Compound	Space group	Method	Result
Rb$_{2}$BaCaBr$_{6}$	No. 14	r2SCAN+rVV10	magnitude of C$_{Q}$(Ba) 7.95 MHz; max. NQR freq. (Ba) 4.21 MHz; electric field gradient (EFG) V$_{zz}$ at calcium nuclei 0.41 ×10²¹ V/m²; electric field gradient asymmetry η at the calcium nucleus 0.09; magnitude of C$_{Q}$(Ca) 0.406 MHz; max. NQR freq. (Ca) 0.087 MHz
Ag$_{2}$RhF$_{8}$	No. 12	DFT-r2SCAN	largest on-site spin moment (sphere-integrated) 0.68 Bohr magnetons
Sr$_{3}$Ti$_{2}$O$_{5}$F$_{4}$	No. 139	DFT-r2SCAN	volumetric mass density 4.87 g/cm³
MnPt9Al2	P4/mmm	DFT-r2SCAN	local magnetic moment on Mn 4.08 Bohr magnetons
YSc2Rh	Cmcm	DFT-r2SCAN	mean-field transition temperature T$_{MF}$ 82 K; θ$_{CW}$ 82 K
CuNi(SO4)2	P21/c	r2SCAN+U	net spin moment 0.00 μ_B/atom
YNiGa$_{4}$	No. 63	DFT-r2SCAN	rigidity modulus 52.5 GPa; Young's modulus of elasticity 134 GPa; Poisson's ratio ν 0.27; volumetric mass density 7.02 g/cm³; hydrostatic bulk modulus 97.7 GPa; A^U 0.25
Hf$_{3}$Rh$_{2}$IrGa$_{3}$	No. 189	DFT-r2SCAN	volume per atom 16.6 A^3/atom
Ba$_{3}$Ir$_{4}$Ga$_{4}$	No. 217	DFT-r2SCAN	ΔE$_{f}$ -0.55 eV atom⁻¹
nitrochlorobenzene	No. 2	r2SCAN+rVV10	electric field gradient (EFG) V$_{zz}$ at nitrogen nuclei -8.15 ×10²¹ V/m²; electric field gradient asymmetry η at the nitrogen nucleus 0.29; magnitude of C$_{Q}$(N) 4.03 MHz; max. NQR freq. (N) 3.31 MHz; electric field gradient (EFG) V$_{zz}$ at chlorine nuclei 36.8 ×10²¹ V/m²; electric field gradient asymmetry η at the chlorine nucleus 0.21
SrAuIn$_{4}$	No. 51	DFT-r2SCAN	volume per atom 26.3 A^3/atom
YF3	P-3c1	DFT-r2SCAN	electron mass m* in the basal (ab) plane 14 m_0; electron mass parallel to the c-axis 4.3 m_0